{"compound": "SiC2", "space_group": "P-3m1", "system": "+0.5% biaxial strain in the (0001) plane", "method": "non-SCC DFTB (tight binding)", "strain energy Es [meV per atom]": 0.841, "average of the two in-plane principal stresses (tension taken as positive) [GPa]": 2.856}
{"compound": "Mo2S7SeW2", "space_group": "P3m1, trigonal", "system": "0.5 GPa", "method": "PET-OMat-S+D3(BJ) (machine-learned potential)", "cell volume per atom [Å³/atom]": 17.7}
{"compound": "GaO3Sc", "space_group": "P6_3/mmc, hexagonal", "method": "vdW-DF2", "cell volume per atom [Å³/atom]": 12.0}
{"compound": "Ag2CuTi", "space_group": "P4/mmm", "system": "at 16 GPa", "method": "DFT (PBE)", "magnetization M [Bohr magnetons per atom]": 0.00}
{"compound": "ordered Hg0.25Zn0.75Te", "space_group": "Cm, monoclinic", "method": "DFT (LDA)", "conduction-band effective mass [m_e]": 0.05}
{"compound": "Mo2S3Se", "system": "sheet, +1% biaxial strain in its plane", "method": "DFT (LDA)", "remark": "doubtful", "electron affinity χ [eV]": 4.24}
{"compound": "ordered In0.75Ga0.25Sb", "space_group": "Pmm2, orthorhombic", "method": "MACE-MPA-0 (machine-learned potential)", "Debye characteristic temperature from elastic data [K]": 193.1}
{"compound": "ordered CdS0.5Se0.5", "space_group": "P3m1, trigonal", "system": "keeping the Hg2SSe lattice", "method": "DFT (LDA)", "ν (Hill average)": 0.357, "longitudinal sound velocity vl (polycrystalline) [km s⁻¹]": 3.855, "aggregate shear-wave velocity VS [km s⁻¹]": 1.818, "Debye characteristic temperature from elastic data [K]": 204.1}
{"compound": "Bi2AlFeO6", "space_group": "R3", "system": "+3% uniaxial strain along [0001], other dimensions held", "method": "HSEsol", "remark": "not the ground state", "calculated energy gap [eV]": 3.19}
{"compound": "chromium trioxide", "space_group": "Ama2, orthorhombic", "method": "hybrid DFT (HSE06)", "remark": "doubtful: the step to a band edge, which was taken from another method's bands, may not hold here", "calculated Eg (direct) [eV]": 3.335, "expt.": "optical gap = 2.0 eV"}
{"compound": "BiCoZr", "space_group": "F-43m, cubic", "system": "+4.5% biaxial strain parallel to (110), zero out-of-plane strain", "method": "DFT (PBE)", "remark": "doubtful", "conduction-band effective mass [m_e]": 1.85}
{"compound": "LaPb3", "space_group": "Pm-3m, cubic", "method": "DFT (PBEsol)", "bulk modulus B0 [GPa]": 55}